Y11AgNb3ReO28 (space group P1) by HSE06 → calculated Eg^SOC 1.83 eV, volumetric mass density 5.66 g/cm³, signed distance to the hull of all other phases (positive above) 37 meV/atom